Computed values

Compound; Space group; Case; Method; Remark; Result
Ni3Sn2Sb; Cmcm; (110) surface, 17.7 Å film; r2SCAN; -; density of states within about 0.2 eV of the Fermi level 0.535 states/eV per atom
RuNi2Cu(11-20) surface; No. 160; 7.7 Å film; HSE06; -; "density of states within about 0.2 eV of the Fermi level 0.300 states/eV per atom; spin polarisation near the Fermi level -6.59 %; largest spin moment on one atom 1.662 μB"
CoPt2Cu; No. 123; -; HLE17; -; "density of states within about 0.2 eV of the Fermi level 0.614 states/eV per atom; mean Fermi velocity 5.267 10⁵ m/s; spin polarisation near the Fermi level -50.87 %; largest spin moment on one atom 2.104 μB"
Ba2YMoO6; No. 225; -; BEEF-vdW; -; density of states within about 0.2 eV of the Fermi level 0.383 states/eV per atom
CoAuAgSn2(11-20) surface; No. 156; 6.5 Å film; r2SCAN; -; "density of states within about 0.2 eV of the Fermi level 0.457 states/eV per atom; spin polarisation near the Fermi level -11.77 %; largest spin moment on one atom 1.575 μB"
MgZrAl(10-10) surface; No. 189; 13.6 Å film; r2SCAN+rVV10; -; density of states within about 0.2 eV of the Fermi level 0.768 states/eV per atom
CoSn2; -; (100)-oriented film, about 13 Å thick, with Ge for the outermost Sn; LDA; -; density of states within about 0.2 eV of the Fermi level 0.643 states/eV per atom
WPt2; -; (010)-oriented film, about 8 Å thick, with Pd for the outermost Pt; r2SCAN; -; density of states within about 0.2 eV of the Fermi level 0.923 states/eV per atom
CuAl4(110) surface; No. 139; 4.0 Å film; r2SCAN; doubtful; density of states within about 0.2 eV of the Fermi level 0.534 states/eV per atom
Zr4TaC4(100) surface; No. 87; 14.5 Å film; HISS; -; density of states within about 0.2 eV of the Fermi level 0.355 states/eV per atom
Au5Sn2Sb2(010) surface; No. 12; 4.4 Å film; HSE06; doubtful; density of states within about 0.2 eV of the Fermi level 0.390 states/eV per atom
LaNi2SbN(100) surface; No. 63; 3.8 Å film; MGGAC; -; density of states within about 0.2 eV of the Fermi level 0.530 states/eV per atom
Ag3Cu2; No. 166; -; r2SCAN+D4; -; density of states within about 0.2 eV of the Fermi level 0.264 states/eV per atom
PdFeOTe(100) surface; No. 129; 7.7 Å film; LDA; -; "density of states within about 0.2 eV of the Fermi level 0.742 states/eV per atom; spin polarisation near the Fermi level -46.07 %; largest spin moment on one atom 2.797 μB"
Sc5CoNi4(110) surface; No. 123; 6.6 Å film; r2SCAN; -; "density of states within about 0.2 eV of the Fermi level 0.721 states/eV per atom; spin polarisation near the Fermi level -2.42 %; largest spin moment on one atom 1.249 μB"
TaSn2; I4/mcm; -; HSE06; -; density of states within about 0.2 eV of the Fermi level 0.474 states/eV per atom
Sc5Co4Pd; No. 123; -; r2SCAN+rVV10; -; density of states within about 0.2 eV of the Fermi level 0.572 states/eV per atom
Sc2AuGa3(11-20) surface; No. 156; 6.5 Å film; AM05; -; density of states within about 0.2 eV of the Fermi level 0.790 states/eV per atom
Ta3WRu2(101) surface; No. 123; 12.0 Å film; HISS; -; density of states within about 0.2 eV of the Fermi level 0.465 states/eV per atom
Yb3AuIn3Ge2(10-10) surface; No. 189; 12.6 Å film; PBEsol; -; density of states within about 0.2 eV of the Fermi level 3.525 states/eV per atom
Ta2RuPt; C2/m; (001) surface, 9.7 Å film; AM05; -; density of states within about 0.2 eV of the Fermi level 0.754 states/eV per atom
NbW3Mo6(010) surface; No. 11; 6.7 Å film; r2SCAN; -; density of states within about 0.2 eV of the Fermi level 0.896 states/eV per atom
ZrRuPdGa; I-4m2; (100) surface, 6.3 Å film; r2SCAN+D3(BJ)-ATM; -; density of states within about 0.2 eV of the Fermi level 0.744 states/eV per atom
FeIr3Zn2(010) surface; No. 65; 6.3 Å film; HSE06; -; "density of states within about 0.2 eV of the Fermi level 0.345 states/eV per atom; spin polarisation near the Fermi level 6.87 %; largest spin moment on one atom 3.689 μB"